Simulation summary

Task: estimate the DFT-r2SCAN result for CaAu2AgZn2 (space group P-3m1) (-2% biaxial strain in the (0001) plane).
Answer: unit-cell edge length a 4.375 Å, length of lattice vector c 6.836 Å, ρ_calc 9.857 g/cm3, mean nearest-neighbour distance 2.689 Å, minimum first-shell coordination distance d_min of Ag 2.821 Å and longest center-to-vertex distance in the Ag coordination polyhedron 3.418 Å

Q: What does DFT-r2SCAN give for Y3SbTe2 (space group Immm)?
A: The unit-cell edge length a is 4.373 Å, the b is 6.168 Å, the length of lattice vector c is 13.15 Å, the ρ_calc is 6.028 g/cm3 and the mean nearest-neighbour distance is 3.055 Å.